DFT results

LaPd2Ga in R-3m, Al replacing Ga, 1 in 8
functional: GGA-PBEsol
substitution energy: -0.15 eV